Calculated properties

crystal; system; method; remark; ⁶⁷Zn quadrupolar coupling constant C_Q [MHz]
amorphous InGaZnO4 (cooled at 3 K/ps); Zn atom (bonded to 4 O at 1.95 to 2.06 Å), defect-free, quenched sample 5; HSE06 on r2SCAN geometries; "such values missed their lab check; a learned potential made the glass; the sign means little, as η is near 1"; 13.7